Zn2Al3GaO8 (R-3m) by LDA (remark: doubtful: it includes the strain energy of another functional's geometry) -> energy of mixing from ZnGa2O4 and ZnAl2O4 in the Fd-3m structure 5.701 meV/atom